1. a-In-Ga-O (cation ratio In:Ga = 1:2), Ga atom (bonded to 5 O; 3.64 Å from the defect) at an O vacancy (charge +2; the missing O was bonded to 1 In and 2 Ga; nearest metals Ga at 2.4 Å, In at 2.5 Å, Ga at 2.5 Å, In at 3.1 Å and Ga at 3.6 Å): LAK on r²SCAN geometries (remark: such values missed their lab check; a learned potential made the glass; includes a lasting rearrangement of the glass) quadrupole interaction constant C_Q of the ⁷¹Ga nucleus 15.5 MHz
2. amorphous multicomponent oxide with In, Ga and Zn cations in a mole ratio of 3:2:1, Ga atom (bonded to 4 O at 1.81 to 1.99 Å), defect-free, quenched sample 3: r²SCAN (remark: such values missed their lab check; a learned potential made the glass) quadrupole interaction constant C_Q of the ⁷¹Ga nucleus -28.8 MHz, quadrupole asymmetry parameter η 0.58
3. amorphous Ga-Zn oxide (Ga:Zn = 2:1), Ga atom (bonded to 4 O; 4.00 Å from the defect) at interstitial H (charge +1; as a hydroxyl; nearest metals Ga at 2.5 Å, Zn at 2.6 Å, Ga at 3.2 Å, Zn at 3.3 Å and Ga at 3.3 Å): HSE06 on r²SCAN geometries (remark: such values missed their lab check; a learned potential made the glass; includes a lasting rearrangement of the glass; the sign means little, as η is near 1) quadrupole interaction constant C_Q of the ⁷¹Ga nucleus -6.3 MHz
4. amorphous multicomponent oxide with In, Ga and Zn cations in a mole ratio of 1:4:1, Ga atom (with a share of the trapped electrons; neighbours O at 1.85, 1.89 and 1.91 Å; nearest metal Ga at 2.60 Å; 1.71 Å from the defect) at an O vacancy (charge 0; the missing O was bonded to 3 Ga; nearest metals Ga at 1.4 Å, Ga at 1.7 Å, Ga at 2.4 Å, Ga at 3.5 Å and In at 3.6 Å): r²SCAN (remark: such values missed their lab check; a learned potential made the glass) quadrupole interaction constant C_Q of the ⁷¹Ga nucleus -20.5 MHz, quadrupole asymmetry parameter η 0.35
5. amorphous Ga2O3 (a-Ga2O3), Ga atom (bonded to 4 O; 3.06 Å from the defect) at an O vacancy holding two H (charge +2; as one H on metal and a hydroxyl; the missing O was bonded to 3 Ga; nearest metals Ga at 1.8 Å, Ga at 1.9 Å, Ga at 2.3 Å, Ga at 3.0 Å and Ga at 3.7 Å): HSE06 on r²SCAN geometries (remark: such values missed their lab check; a learned potential made the glass) quadrupole interaction constant C_Q of the ⁷¹Ga nucleus -16.8 MHz
6. amorphous multicomponent oxide with In, Ga and Zn cations in a mole ratio of 2:3:1, Ga atom (bonded to 4 O; 3.72 Å from the defect) at an O vacancy holding one H (charge +1; as H on metal; the missing O was bonded to 2 Ga and 1 Zn; nearest metals Ga at 1.7 Å, Zn at 2.2 Å, Ga at 2.2 Å, Zn at 2.8 Å and Ga at 3.2 Å): LAK on r²SCAN geometries (remark: such values missed their lab check; a learned potential made the glass; includes a lasting rearrangement of the glass) quadrupole interaction constant C_Q of the ⁷¹Ga nucleus -16.1 MHz
7. a-In-Ga-O (cation ratio In:Ga = 1:5), Ga atom (bonded to 4 O; 3.14 Å from the defect) at an O vacancy holding one H (charge -1; as H on metal; the missing O was bonded to 1 In and 2 Ga; nearest metals Ga at 1.7 Å, In at 1.9 Å, Ga at 2.1 Å, Ga at 3.1 Å and Ga at 3.6 Å): LAK on r²SCAN geometries (remark: such values missed their lab check; a learned potential made the glass; metals trap two of the electrons, and in HSE06 such forms are almost never as stable as charge +1; the sign means little, as η is near 1) quadrupole interaction constant C_Q of the ⁷¹Ga nucleus -17.2 MHz
8. a-Ga-Zn-O (cation ratio Ga:Zn = 5:1), Ga atom (bonded to 5 O; to 4 O without the defect; 2.45 Å from the defect) at interstitial H (charge -1; as a hydroxyl; nearest metals Ga at 2.4 Å, Ga at 2.5 Å, Ga at 2.9 Å, Ga at 3.0 Å and Ga at 3.2 Å): HSE06 on r²SCAN geometries (remark: such values missed their lab check; a learned potential made the glass; metals trap two of the electrons; includes a lasting rearrangement of the glass) quadrupole interaction constant C_Q of the ⁷¹Ga nucleus -7.4 MHz
9. a-In-Ga-O (cation ratio In:Ga = 2:1), Ga atom (bonded to 4 O at 1.81 to 1.83 Å), defect-free, quenched sample 3: HSE06 on r²SCAN geometries (remark: such values missed their lab check; a learned potential made the glass) quadrupole interaction constant C_Q of the ⁷¹Ga nucleus 18.5 MHz
10. amorphous In-Ga oxide (In:Ga = 1:1), Ga atom (bonded to 5 O; 3.04 Å from the defect) at interstitial H (charge +1; as a hydroxyl; nearest metals Ga at 2.4 Å, In at 2.6 Å, In at 2.6 Å, In at 2.7 Å and In at 2.9 Å): LAK on r²SCAN geometries (remark: such values missed their lab check; a learned potential made the glass) quadrupole interaction constant C_Q of the ⁷¹Ga nucleus -15.1 MHz
11. amorphous multicomponent oxide with In, Ga and Zn cations in a mole ratio of 1:3:6, Ga atom (bonded to 4 O; 2.75 Å from the defect) at interstitial H (charge +1; as a hydroxyl; nearest metals Ga at 2.4 Å, Zn at 2.6 Å, Zn at 2.6 Å, Ga at 2.8 Å and Zn at 3.1 Å): HSE06 on r²SCAN geometries (remark: such values missed their lab check; a learned potential made the glass; the sign means little, as η is near 1) quadrupole interaction constant C_Q of the ⁷¹Ga nucleus 19.8 MHz
12. amorphous multicomponent oxide with In, Ga and Zn cations in a mole ratio of 1:2:1, Ga atom (bonded to 5 O; 3.22 Å from the defect) at an O vacancy with one H 3.5 Å away (charge -1; as H on metal; the missing O was bonded to 1 In and 2 Ga; the metals nearest to the vacant site are In at 1.5 Å, Ga at 1.7 Å, In at 2.6 Å, Ga at 2.9 Å and Ga at 3.2 Å): LAK on r²SCAN geometries (remark: such values missed their lab check; a learned potential made the glass; metals trap two of the electrons, and in HSE06 such forms are almost never as stable as charge +1) quadrupole interaction constant C_Q of the ⁷¹Ga nucleus 6.2 MHz
13. a-Ga-Zn-O (cation ratio Ga:Zn = 1:1), Ga atom (bonded to 4 O; 3.85 Å from the defect) (the higher in coupling of 2 such) at an O vacancy holding two H (charge +2; as one H on metal and a hydroxyl; the missing O was bonded to 2 Ga and 1 Zn; nearest metals Zn at 1.7 Å, Ga at 1.8 Å, Ga at 3.0 Å, Ga at 3.1 Å and Ga at 3.6 Å): HSE06 on r²SCAN geometries (remark: such values missed their lab check; a learned potential made the glass; includes a lasting rearrangement of the glass) quadrupole interaction constant C_Q of the ⁷¹Ga nucleus 11.0 MHz